[r2SCAN+rVV10] freestanding ZrO2 membrane with (111) faces and 5 cation layers, derived from the polar oIII polymorph (Pca2_1), polar axis c, with 1 NH3 taken up on each face per 46 Å² cell (remark: not checked against measurements): average bond length d_avg of O coordinated to 4 metal atoms at the surface with negative polarization charge = 2.21 Å, avg. O Bader charge (bound to 4 cations, negative polar face) = -1.34 e
[r2SCAN+rVV10] slab model of the tetragonal HfO2 (110) surface (P42/nmc, free-standing, 6 cation layers), indexed on a 3.6 × 3.6 × 5.2 Å cell, with 3 H2O taken up on each face per 26 Å² cell (remark: not checked against measurements): mean bond distance from surface O to its 4 nearest-neighbor cations = 2.22 Å, avg. Bader charge of surface O (CN = 4) = -1.33 e, average metal–OH bond length of surface μ_2-OH = 2.20 Å, average net charge from Bader analysis of surface OH attached to 2 metal centers = -0.68 e, avg. Bader charge of surface H2O (no cation bonds) = -0.01 e
[r2SCAN+rVV10] freestanding Hf0.5Zr0.5O2 membrane with (001) faces and 6 cation layers, derived from the polar oIII polymorph (Pca2_1), polar axis c, Hf and Zr in alternate planes, with 1 × (O replaced by 2 Cl) on each face per 26 Å² cell, faces named by its polarization as cut (remark: not checked against measurements; the film left that phase as it relaxed, and what it became depends on the search): ⟨M–O⟩ bond length of 4-coordinated O at the positive polar (P⁺) termination = 2.19 Å, average Bader charge of 4-fold coordinated O on the positive polar surface = -1.36 e